Task: estimate the GGA-PBEsol result for Cs2KI3 (P-3m1).
Answer: harmonic average of the effective mass of holes over crystal directions 1.241 m0, Voigt–Reuss–Hill shear modulus 4.85 GPa, aggregate Young's modulus Y (VRH) 12.64 GPa, elastic stiffness constant C11 16.44 GPa and elastic stiffness constant C12 5.94 GPa

Task: estimate the N12 result for InGa2Sb3 (P63mc).
Answer: volume per atom 30.7 Å3/atom